| Crystal | Space group | Case | Functional | Remark | Defect formation energy [eV] |
|---|---|---|---|---|---|
| tetragonal Ti2NbGe2 | No. 127 | neutral Nb on the Ti site (NbTi), 40-atom simulation cell, with respect to the elemental phases | vdW-DF-cx | doubtful: it includes the strain energy of another functional's geometry | 0.35 |
| monoclinic ordered InTe0.4Se0.2S0.4 | No. 12 | neutral Se on the Te site (SeTe), 30-atom simulation cell, with respect to the elemental phases | MACE-MPA-0 (machine-learned potential) | - | -0.32 |
| orthorhombic In5GaP6 | No. 21 | neutral P vacancy (VP) (next to 1 Ga and 3 In), 24-atom simulation cell, with respect to the elemental phases | SOGGA | doubtful: it includes the strain energy of another functional's geometry | 2.51 |
| tetragonal Mg4In4Sn | No. 139 | neutral native Mg interstitial (Mg_i), 27-atom simulation cell, with respect to the elemental phases | r²SCAN+rVV10 | - | 2.06 |
| tetragonal SrCa2Pd2 | No. 127 | neutral Pd vacancy (VPd), 30-atom simulation cell, with respect to the elemental phases | HSE06 | doubtful: it includes the strain energy of another functional's geometry | 1.66 |
| rhombohedral AgTaO3 | No. 167 | neutral Ag vacancy (VAg), 40-atom simulation cell, with respect to the elemental phases | PBEsol | - | 0.43 |
| Zn8SSe7 | P3m1 | neutral Se vacancy (site 7 of 7), 48-atom cell, from the pure elements | HSE06 | doubtful: it includes the strain energy of another functional's geometry | 3.75 |
| monoclinic Ga3AlN3As | No. 6 | neutral Ga vacancy (VGa) (site 1 of 6), 32-atom simulation cell, with respect to the elemental phases | MACE-MPA-0 (machine-learned potential) | - | 1.22 |